Computed values

| Compound | Symmetry | System | Functional | Remark | Result |
|---|---|---|---|---|---|
| Si4Ge2As3P3 | - | 2D sheet | PBE | - | average nearest-neighbour interatomic distance 2.347 Å; out-of-plane distance between the outermost atoms 4.867 Å; cell length a 3.658 Å; length of lattice vector b 21.30 Å; mean bond length at the Ge site for 4-fold coordination 2.403 Å; mean bond length at the Si site for 4-fold coordination 2.373 Å |
| ordered K0.5Na0.5Au (110) | No. 123 | 8.0 Å film | PBE | - | average nearest-neighbour interatomic distance 3.123 Å; slab thickness between the outermost nuclei 5.763 Å; min. internuclear distance 2.996 Å |
| ordered AlP0.5Sb0.5 (11-20) | No. 160 | 18.5 Å film | PBEsol | - | average nearest-neighbour interatomic distance 2.434 Å; slab thickness between the outermost nuclei 17.53 Å; min. internuclear distance 2.327 Å |
| Ge2N2O | Imm2 | (110) surface, 5.9 Å film | PBE | - | average nearest-neighbour interatomic distance 1.790 Å; slab thickness between the outermost nuclei 3.952 Å; min. internuclear distance 1.756 Å |
| ordered Sn0.75Ge0.25Se | No. 8 | 2D sheet, 2 layers | rev-vdW-DF2 | - | average nearest-neighbour interatomic distance 2.759 Å; out-of-plane distance between the outermost atoms 14.94 Å; mean interlayer d-spacing 8.290 Å |
| ordered AlP0.5As0.25Sb0.25 (010) | No. 8 | 8.1 Å film | PBE | - | average nearest-neighbour interatomic distance 2.411 Å; slab thickness between the outermost nuclei 7.223 Å; min. internuclear distance 2.342 Å |
| zinc-blende CdTe | F-43m | (110) surface, 11.5 Å film | PBEsol | - | average nearest-neighbour interatomic distance 2.774 Å; slab thickness between the outermost nuclei 9.590 Å; min. internuclear distance 2.754 Å |
| Cd2HgS2Se (11-20) | No. 156 | 4.2 Å film | PBEsol | - | average nearest-neighbour interatomic distance 2.472 Å; slab thickness between the outermost nuclei 2.726 Å; min. internuclear distance 2.445 Å |
| Janus SnSSe | No. 156 | 2D sheet, 4 layers | PBE+D3(BJ) | - | average nearest-neighbour interatomic distance 2.639 Å; out-of-plane distance between the outermost atoms 20.89 Å; mean interlayer d-spacing 5.939 Å |
| NiCoZrSi2 (100) | No. 119 | 5.6 Å film | PBEsol | - | average nearest-neighbour interatomic distance 2.318 Å; slab thickness between the outermost nuclei 4.124 Å; min. internuclear distance 2.173 Å |
| 3C-aluminium nitride (110) | - | 6.2 Å film | PBEsol | - | average nearest-neighbour interatomic distance 1.824 Å; slab thickness between the outermost nuclei 4.625 Å; min. internuclear distance 1.788 Å |
| Ag2Li (001) | No. 10 | 13.8 Å film | PBEsol | - | average nearest-neighbour interatomic distance 2.761 Å; slab thickness between the outermost nuclei 11.72 Å; min. internuclear distance 2.721 Å |
| Ti3CN2 (10-10) | No. 164 | 7.9 Å film | PBE | - | average nearest-neighbour interatomic distance 1.986 Å; slab thickness between the outermost nuclei 6.610 Å; min. internuclear distance 1.897 Å |
| RuTe2 | Pa-3 | (001) surface, 9.6 Å film | PBEsol | - | average nearest-neighbour interatomic distance 2.574 Å; slab thickness between the outermost nuclei 7.968 Å; min. internuclear distance 2.525 Å |
| Ti2CSi (010) | No. 26 | 9.4 Å film | PBEsol | - | average nearest-neighbour interatomic distance 2.174 Å; slab thickness between the outermost nuclei 8.468 Å; min. internuclear distance 2.057 Å |
| In4AlP3As2 | Cm | (010) surface, 8.3 Å film | PBEsol | - | average nearest-neighbour interatomic distance 2.477 Å; slab thickness between the outermost nuclei 7.111 Å; min. internuclear distance 2.331 Å |
| gamma-CuTi (001) | - | 5.8 Å film | PBEsol | - | average nearest-neighbour interatomic distance 2.556 Å; slab thickness between the outermost nuclei 4.077 Å; min. internuclear distance 2.517 Å |
| MgSnN2 (magnesium tin nitride) | No. 160 | (11-20)-oriented surface, 5.1 Å film | PBEsol | - | average nearest-neighbour interatomic distance 1.999 Å; slab thickness between the outermost nuclei 3.535 Å; min. internuclear distance 1.946 Å |
| δ′-niobium mononitride (10-10) | - | 7.7 Å film | PBEsol | - | average nearest-neighbour interatomic distance 2.134 Å; slab thickness between the outermost nuclei 6.402 Å; min. internuclear distance 2.107 Å |
| Pt (platinum) | - | (111)-cut slab, about 12 Å thick, with Cu for the outermost Pt | PBE | - | average nearest-neighbour interatomic distance 2.660 Å; out-of-plane distance between the outermost atoms 8.796 Å; shortest interatomic distance between a substituted site and the remainder of the film 2.624 Å |
| Y3Ru | Pnma | (100) surface, 10.8 Å film | PBEsol | - | average nearest-neighbour interatomic distance 2.741 Å; slab thickness between the outermost nuclei 9.152 Å; min. internuclear distance 2.597 Å |
| rock-salt zinc(II) oxide (110) | No. 225 | 6.1 Å film | PBE | - | average nearest-neighbour interatomic distance 2.020 Å; slab thickness between the outermost nuclei 4.492 Å; min. internuclear distance 2.017 Å |
| Ni2B (dinickel boride) | No. 140 | (101)-oriented surface, 6.4 Å film | r²SCAN | - | average nearest-neighbour interatomic distance 2.018 Å; slab thickness between the outermost nuclei 5.179 Å; min. internuclear distance 1.970 Å |
| AlGa2P2As (11-20) | No. 156 | 5.9 Å film | PBEsol | - | average nearest-neighbour interatomic distance 2.358 Å; slab thickness between the outermost nuclei 4.527 Å; min. internuclear distance 2.319 Å |
| ZnFe2LiAs2 (110) | No. 51 | 3.8 Å film | PBEsol | doubtful | average nearest-neighbour interatomic distance 2.402 Å; slab thickness between the outermost nuclei 3.411 Å; min. internuclear distance 2.278 Å |
| Ge2RhVTe6 | No. 146 | 2D sheet, 1 layer | PBE+D3(BJ) | - | average nearest-neighbour interatomic distance 2.597 Å; out-of-plane distance between the outermost atoms 3.453 Å; cell length a 6.765 Å |
| ordered Zr0.5Ti0.5N (10-10) | No. 166 | 3.6 Å film | PBE | - | average nearest-neighbour interatomic distance 2.045 Å; slab thickness between the outermost nuclei 4.043 Å; min. internuclear distance 1.944 Å |
| PdIrGe (100) | No. 129 | 5.7 Å film | PBEsol | - | average nearest-neighbour interatomic distance 2.456 Å; slab thickness between the outermost nuclei 4.045 Å; min. internuclear distance 2.438 Å |
| Mn2CsP2 (101) | No. 139 | 10.9 Å film | PBEsol | - | average nearest-neighbour interatomic distance 2.471 Å; slab thickness between the outermost nuclei 9.633 Å; min. internuclear distance 2.189 Å |
| Cd3SeTe2 (100) | No. 44 | 4.5 Å film | PBEsol | - | average nearest-neighbour interatomic distance 2.627 Å; slab thickness between the outermost nuclei 2.936 Å; min. internuclear distance 2.560 Å |
| ordered Sn0.5Ge0.5Se0.5Te0.5 | No. 11 | 2D sheet, 4 layers | rev-vdW-DF2 | - | average nearest-neighbour interatomic distance 2.724 Å; out-of-plane distance between the outermost atoms 20.27 Å; mean interlayer d-spacing 5.797 Å |
| chalcopyrite copper gallium selenide (110) | - | 6.0 Å film | PBE | - | average nearest-neighbour interatomic distance 2.392 Å; slab thickness between the outermost nuclei 4.607 Å; min. internuclear distance 2.358 Å |